DFT results

r2SCAN run on Hf9C2N8 in P-1, No. 2 finished: rigidity modulus = 171 GPa, Young's modulus = 416 GPa
r²SCAN+rVV10 run on LiLaGeS3 in Pnma, No. 62 finished: rigidity modulus = 29 GPa, Young's modulus = 73 GPa
r²SCAN+U run on BeNiAl4O8 in Cmc2_1, No. 36 finished: rigidity modulus = 139 GPa, Young's modulus = 348 GPa
r²SCAN+rVV10 run on SrTh3Sb2 in P4/nmm, No. 129 finished: rigidity modulus = 28 GPa, Young's modulus = 75 GPa
r2SCAN run on BaTa10S4 in P4/mmm, No. 123 finished: rigidity modulus = 45 GPa, Young's modulus = 120 GPa
r2SCAN run on KSbS3 in P2_1, No. 4 finished: rigidity modulus = 9 GPa, Young's modulus = 22 GPa
r2SCAN run on NaMg2Zr2N in P-3m1 finished: rigidity modulus = 31 GPa, Young's modulus = 78 GPa
r2SCAN run on Zr2CuZn2Al in C2/m finished: rigidity modulus = 77 GPa, Young's modulus = 190 GPa
r²SCAN+rVV10 run on sulvanite-type copper tantalum telluride finished: rigidity modulus = 25 GPa, Young's modulus = 62 GPa
r²SCAN+U run on Cs8Mo3O12(AsO4) in P1, No. 1 finished: rigidity modulus = 9 GPa, Young's modulus = 24 GPa
r2SCAN run on LiBa2ScSi2 in P-4m2, No. 115 finished: rigidity modulus = 22 GPa, Young's modulus = 55 GPa
r2SCAN run on KSbO3-type Bi3Mn3O11 finished: rigidity modulus = 83 GPa, Young's modulus = 215 GPa